First-principles data

Formula, Symmetry, System, Method, Remark, Result
Rb2AgNbS4, Fddd, -, HSE06, doubtful: it includes the strain energy of another functional's geometry, formation energy -1.14 eV per atom
BaAu12, C2/m, "neutral helium interstitial, 26-atom host supercell, Au-rich regime", OFR2, doubtful: it includes the strain energy of another functional's geometry, energy of formation 1.87 eV
Ba2LuInSe5, P21, "neutral lutetium on the barium site (site 2 of 2), 36-atom host supercell, chemical potentials taken from the elemental phases", N12, doubtful: it includes the strain energy of another functional's geometry, energy of formation 2.00 eV
manganese aluminum (110) surface, Pm-3m, 6.2 Å slab, r2SCAN, -, surface formation energy 1.50 J/m^2
CdSnO2 (100) surface, P21/m, 11.9 Å slab, PET-OMAD-S (machine-learned potential), -, surface formation energy 0.60 J/m^2
Ga3Al4P7, R3, "neutral phosphorus on the gallium site, 28-atom host supercell, chemical potentials taken from the elemental phases", MACE-MPA-0 (machine-learned potential), -, energy of formation 2.38 eV
In4GaAlSb6, C2, -, r2SCAN, -, lattice parameter along the a axis 8.121 Å; unit-cell edge length b 24.37 Å; c-axis lattice parameter 3.191 Å
AuCuSn2, P-3m1, -, PBEsol, -, B0 90 GPa